First-principles data

Ti3InS6 in P-3m1, trigonal | r2SCAN+rVV10 | reflectance at 450 nm 33 % | reflectance at 550 nm 41 % | reflectance at 633 nm 44 % | reflectance at 650 nm 43 %
LaPtSn3 in P21/m | r2SCAN meta-GGA | reflectance at 450 nm 58 % | reflectance at 550 nm 60 % | reflectance at 633 nm 60 % | reflectance at 650 nm 60 %
Au4Mg5 in P63/mcm, hexagonal | r2SCAN meta-GGA | reflectance at 450 nm 81 % | reflectance at 550 nm 81 % | reflectance at 633 nm 83 % | reflectance at 650 nm 83 %
Sc2Ag2C in R-3m | r2SCAN meta-GGA | reflectance at 450 nm 41 % | reflectance at 550 nm 51 % | reflectance at 633 nm 52 % | reflectance at 650 nm 51 %
MoTi5 in P-1, triclinic | r2SCAN meta-GGA | reflectance at 450 nm 53 % | reflectance at 550 nm 55 % | reflectance at 633 nm 57 % | reflectance at 650 nm 58 %
CuYRbSe3 in P21/m, monoclinic | r2SCAN+rVV10 | reflectance at 450 nm 18 % | reflectance at 550 nm 12 % | reflectance at 633 nm 13 % | reflectance at 650 nm 14 %
CaPd2Pt in R-3m | r2SCAN meta-GGA | reflectance at 450 nm 54 % | reflectance at 550 nm 60 % | reflectance at 633 nm 63 % | reflectance at 650 nm 63 %
La4B2N5 in C2/m | r2SCAN meta-GGA | reflectance at 450 nm 25 % | reflectance at 550 nm 24 % | reflectance at 633 nm 23 % | reflectance at 650 nm 22 %
LaPdAg in Pnma | r2SCAN meta-GGA | reflectance at 450 nm 40 % | reflectance at 550 nm 45 % | reflectance at 633 nm 47 % | reflectance at 650 nm 48 %
ZnAu6Y2 in P-3m1, trigonal | r2SCAN meta-GGA | reflectance at 450 nm 62 % | reflectance at 550 nm 71 % | reflectance at 633 nm 73 % | reflectance at 650 nm 73 %
Rh4Sc4Y3 in Immm, orthorhombic | r2SCAN meta-GGA | reflectance at 450 nm 43 % | reflectance at 550 nm 46 % | reflectance at 633 nm 48 % | reflectance at 650 nm 49 %
Zn5Ni2Y4 in P2/m, monoclinic | r2SCAN meta-GGA | reflectance at 450 nm 50 % | reflectance at 550 nm 61 % | reflectance at 633 nm 64 % | reflectance at 650 nm 65 %
Bi3Pd12Sc in P4/mmm, tetragonal | r2SCAN meta-GGA | reflectance at 450 nm 60 % | reflectance at 550 nm 63 % | reflectance at 633 nm 63 % | reflectance at 650 nm 62 %
HgBiAs in P3m1 | r2SCAN+rVV10 | reflectance at 450 nm 70 % | reflectance at 550 nm 69 % | reflectance at 633 nm 72 % | reflectance at 650 nm 70 %
Cu2Au7Al2 in C2/m | r2SCAN meta-GGA | reflectance at 450 nm 52 % | reflectance at 550 nm 63 % | reflectance at 633 nm 76 % | reflectance at 650 nm 77 %
Al5Ag5Ba2 in Pmmm, orthorhombic | r2SCAN meta-GGA | reflectance at 450 nm 58 % | reflectance at 550 nm 60 % | reflectance at 633 nm 60 % | reflectance at 650 nm 60 %